Computed values

* KNa2Sb in No. 225, (001) in-plane biaxial strain of +1.6%: PET-MAD-S 1.6 (machine-learned potential) mean atomic volume 28.9 Å³ per atom